DFT results

[PBE] cubic ordered Sr₀.₅Ca₀.₅Pt₃O₄ (Pm-3, #200): theoretical VBM–CBM gap = 0.00 eV
[GW (G0W0@PBE)] tetragonal ordered Hf₀.₅Zr₀.₅S₂ (I-4m2, #119): theoretical Eg^dir = 1.353 eV
[PBEsol] tetragonal VBiPb₂O₆ (P4/mmm, #123) (remark: not the ground state): DOS at EF = 0.170 states/eV per atom, spin polarisation of the electronic states near the Fermi level = 67.01 %, highest spin moment of any atom = 0.696 μB
[PBE] monoclinic ordered InGa₀.₅Al₀.₅O₃ (Cm, #8) (remark: doubtful: it includes the strain energy of another functional's geometry): E_f = -1.88 eV/atom